DFT results

When Cr(110) on RuB2(210) (ruthenium diboride structure) is calculated with r2SCAN+rVV10, the film–substrate separation is 1.24 Å. When crystalline ZrC/ZrO$_{2}$, with 2 interfacial O atoms per nm² is calculated with r²SCAN (remark: a learned potential made the glass), the work function of the separated electrode is 4.501 eV and the unrelaxed work of adhesion is 4.092 J/m^2. We ran r2SCAN with HSE06 band edges on Hf$_{2}$Si in contact with Si(111), with Ag segregation (remark: this method failed its lab check) and found that its Schottky barrier Φ$_{n}$ is 0.52 eV and its Schottky barrier Φ$_{p}$ is 0.60 eV. We ran r2SCAN with HSE06 band edges on Pb$_{3}$Mo/ZrO$_{2}$ (remark: a learned potential made the glass; doubtful) and found that its Schottky barrier Φ$_{p}$ is 3.746 eV. When Hf$_{2}$Si in contact with Si(100), with C segregation is calculated with r²SCAN, the specific interfacial energy is 1.19 J/m^2. We ran r2SCAN+rVV10 with HSE06 band edges on tetragonal SnO$_{2}$(110) on orthorhombic Rb$_{2}$P$_{3}$(001) and found that its valence-band edge of the film above that of the substrate is -3.21 eV and its conduction-band edge of the film above that of the substrate is -1.72 eV. We ran r2SCAN+rVV10 with HSE06 band edges on 1L-α-In$_{2}$Se$_{3}$ (octahedral In down) in contact with PtTe (remark: this method failed a lab check: a barrier's change between two contacts, against spectra) and found that its Schottky barrier Φ$_{n}$ is -0.196 eV and its Schottky barrier Φ$_{p}$ is 1.734 eV. We ran r2SCAN+rVV10 on rhombohedral MgB$_{9}$N(0001) with a tetragonal FePt(101) overlayer and found that its shortest interfacial contact distance is 2.21 Å and its interfacial dipole shift is 0.39 eV. When the hexagonal NbSe$_{2}$(0001)/hexagonal Si$_{3}$N$_{4}$(10-10) interface is calculated with r2SCAN+rVV10 with HSE06 band edges (remark: this method failed a lab check: a barrier's change between two metals on one substrate), the Schottky barrier Φ$_{n}$ is 4.82 eV and the Schottky barrier Φ$_{p}$ is 0.97 eV. We ran r2SCAN with HSE06 band edges on VCoSi in contact with Ge(110) (remark: this method failed its lab check) and found that its Schottky barrier Φ$_{n}$ is 0.55 eV and its Schottky barrier Φ$_{p}$ is 0.10 eV. When cubic Gd$_{2}$O$_{3}$(110) with a cubic SiGe(110) overlayer is calculated with r2SCAN+rVV10, the ideal work of separation is 1.90 J/m^2, the shortest interfacial contact distance is 1.68 Å and the interfacial dipole shift is 2.65 eV. We ran r2SCAN+rVV10 on rock-salt NdSb(100) with a cubic ZrMo$_{2}$(111) overlayer and found that its ideal work of separation is 2.46 J/m^2, its shortest interfacial contact distance is 2.69 Å and its work function difference (film minus the substrate) is 0.78 eV. We ran r2SCAN+rVV10 with HSE06 band edges on tetragonal SnO$_{2}$(101) on orthorhombic Te$_{2}$SO$_{7}$(110) and found that its valence-band edge of the film above that of the substrate is -1.02 eV and its conduction-band edge of the film above that of the substrate is -2.99 eV. When SiO$_{2}$(101) (P4$_{1}$2$_{1}$2) with a rhombohedral Sb(0001) overlayer is calculated with r2SCAN+rVV10, the shortest interfacial contact distance is 1.98 Å and the interfacial dipole shift is -2.89 eV. We ran HSE06 + spin-orbit coupling on the Al$_{0.0625}$Ga$_{0.9375}$P$_{0.1875}$Sb$_{0.8125}$/Hg$_{0.0625}$Cd$_{0.5625}$Mg$_{0.375}$Se heterojunction grown on AlP$_{0.125}$Sb$_{0.875}$(110) and found that its valence-band edge of the first layer above that of the second layer is 1.645 eV, its theoretical bandgap of the first layer is 0.520 eV and its theoretical bandgap of the second layer is 1.889 eV. When tetragonal Ba$_{2}$ZrO$_{4}$(001) with a cubic TaIr$_{3}$(100) overlayer is calculated with r2SCAN+rVV10, the shortest interfacial contact distance is 2.03 Å and the interfacial dipole shift is 4.82 eV.